DFT results

Crystal, System, Method, Remark, "E_t − E_v (+2/+1), a-In2O3 [eV]"
"near-interface O vacancy with added NH, for a-HfO2 on a-In2O3", "a-In2O3 side of interface 1, d = 1.3 Å", DFT (r2SCAN), one site in one model; one charge is only metastable; the glass itself may hold the carrier; its depth differs with its charge; the same calculation in HSE06 missed its lab check, 1.16